DFT results

D022 VAl3 by r²SCAN → calculated band gap 0.00 eV